When C10H12N2Se4 (P-1) is calculated with rVV10, the conduction-band effective mass is 1.75 m_e. When ordered Zr0.75Ti0.25O2 (P-43m) (under biaxial strain of -2.4% in the (001) plane) is calculated with HSE06 (remark: doubtful), the conduction-band effective mass is 2.17 m_e. We ran AM05 on LiNbO3-type magnesium titanate (R3c) (+2% biaxial strain parallel to (0001), zero out-of-plane strain) (remark: doubtful) and found that its conduction-band effective mass is 1.98 m_e. When GaAlPSb (P-4m2) is calculated with PBEsol, the conduction-band effective mass is 0.09 m_e. We ran AM05 on BaHfPb2O6 (F-43m) and found that its conduction-band effective mass is 0.36 m_e. When Rb2GeBr2I2 (I4/mmm) (+1% biaxial strain in the (001) plane) is calculated with r2SCAN, the conduction-band effective mass is 0.21 m_e. We ran HSE06 on Cs4Pb4I3Cl9 (Pm) (+3% biaxial strain parallel to (100), zero out-of-plane strain) and found that its conduction-band effective mass is 0.86 m_e. We ran PBEsol on Ba2BiTaO6 (C2/m) (under biaxial strain of +1.5% in the (010) plane) and found that its conduction-band effective mass is 0.48 m_e. We ran PBEsol+D3 on β-acetonitrile (C2H3N) (P = 3 GPa) and found that its conduction-band effective mass is 1.08 m_e. We ran PBEsol on BeZnHgSe3 (Cm) and found that its conduction-band effective mass is 0.10 m_e. When La3Y2LuO9 (P3m1) (under biaxial strain of -2.25% in the (10-10) plane) is calculated with PBEsol, the conduction-band effective mass is 1.88 m_e. When FrAg2CuTe2 (C2/m) is calculated with GAM (remark: doubtful: it relaxed to a cell whose proportions differ from the given one's by over 8%), the conduction-band effective mass is 0.29 m_e. When Rb4TlH5 (R-3m) is calculated with r2SCAN, the conduction-band effective mass is 0.74 m_e. When Sr4Li3AgTe4F4 (I-42m) is calculated with r2SCAN, the conduction-band effective mass is 0.35 m_e. When Cu3P (copper(I) phosphide) (Pm-3m) is calculated with HSE06, the conduction-band effective mass is 0.30 m_e. We ran PBEsol on dolomite CaMgC2O6 (R-3) (+1.6% strain along [11-20], no Poisson relaxation) (remark: doubtful: two programs disagree under PBEsol) and found that its conduction-band effective mass is 1.85 m_e. We ran GLLB-SC on Sc2Ga4AlInO12 (C2) (under uniaxial strain of -1% in the [100] direction) (remark: doubtful: the differences between the cells may be largely numerical noise or rounding) and found that its conduction-band effective mass is 0.40 m_e. When ordered Si0.5Ge0.5 (I-4) is calculated with AM05 (remark: doubtful), the conduction-band effective mass is 0.26 m_e. When BaNb2O6 (Pmma) (+1.6% biaxial strain in the (010) plane, other dimensions held) is calculated with EV93 (remark: doubtful: the result may have an error that comes from the set-up or the analysis), the conduction-band effective mass is 0.66 m_e. We ran HSE06 on Al3Cu3SeS5 (P31m) and found that its conduction-band effective mass is 0.32 m_e. We ran LDA on CsRbNaAs (P63mc) (P = 4 GPa) and found that its conduction-band effective mass is 0.15 m_e. When AlSiTaO6 (P42nm) is calculated with TM, the conduction-band effective mass is 0.94 m_e. We ran AM05+U on LiCdBN2 (I-4m2) and found that its conduction-band effective mass is 0.48 m_e. When Mg3ZnGa2P2N8 (P1) is calculated with HSE06, the conduction-band effective mass is 0.32 m_e. When ordered Ga0.6Al0.4As (I-4m2) (under uniaxial strain of +3% in the [100] direction) is calculated with r2SCAN, the conduction-band effective mass is 0.09 m_e. We ran r²SCAN+D3(BJ)+SOC on C5H7I2N5 (Pnma) and found that its conduction-band effective mass is 2.82 m_e. When Ga4BP5 (R3m) (at 9 GPa) is calculated with PBEsol, the conduction-band effective mass is 0.41 m_e. When HfSnPt2S8 (P2/m) is calculated with r²SCAN+rVV10, the conduction-band effective mass is 0.47 m_e. When RbCl2 (I4/mmm) (+3% biaxial strain in the (110) plane, other dimensions held) is calculated with r2SCAN, the conduction-band effective mass is 1.59 m_e. We ran HSE06+D3(BJ) on C9H4Cl3IO (P-1) (P = 3 GPa) and found that its conduction-band effective mass is 1.80 m_e. We ran TM on Na2SeCl2Br4 (I4/m) and found that its conduction-band effective mass is 0.78 m_e. When SnO (tin monoxide) (Pmn21) (+1.8% shear deformation between [001] and [010]) is calculated with rev-vdW-DF2 (remark: doubtful: the differences between the cells may be largely numerical noise or rounding), the conduction-band effective mass is 0.34 m_e.